Simulation summary

According to r²SCAN+rVV10, C11H11N3O7 (P-1) has a cell volume per atom of 9.4 Å³ per atom.
According to r²SCAN+rVV10, FrNi2Se3 (francium nickel selenide) (R-3m) has an electron DOS mass m_de of 0.97 m0, an effective density of states at the conduction band edge at 300 K of 2.4e+19 cm^-3, an energy offset of the second conduction band from the first of 0.50 eV, a m_h* of 3.3 m0, a hole density-of-states effective mass of 10 m0 and a valence band effective density of states N_v at 300 K of 8.5e+20 cm^-3.
At the r²SCAN+rVV10 level, LiTlHgTe2 (C2/m) shows an effective mass of holes in the b direction of 0.25 m0, a hole effective mass at 11° from the c axis of 0.76 m0 and a valence-band hole effective mass at an angle of 11° to the reciprocal axis a* of 2.2 m0.
At the r2SCAN meta-GGA level, ScMg2Pd2Zn2 (C2/m) shows an optical reflectivity R at 450 nm of 56 %, an optical reflectivity R at 550 nm of 65 %, an optical reflectivity R at 633 nm of 70 % and an optical reflectivity R at 650 nm of 70 %.